DFT (r2SCAN) gives a Si_Cr center in chromium aluminium carbide MAX phase (1 in every 16 substituted) (remark: doubtful) a D(E) averaged from about 0.4 eV below to about 0.4 eV above E_F of 0.532 states/eV per atom, a spin polarisation near the Fermi level of 17.63 %, a net μ_spin per cell of 14.53 Bohr magnetons and a highest spin magnetic moment among all atomic sites of 1.548 Bohr magnetons.
DFT (LDA) predicts that a Bi_S center (next to 2 Cu and 2 Ge) in copper germanium sulphide (Cu₂GeS₃) (Imm2, No. 44) (1 in every 15 substituted) has a D(E) averaged from about 0.4 eV below to about 0.4 eV above E_F of 0.193 states/eV per atom.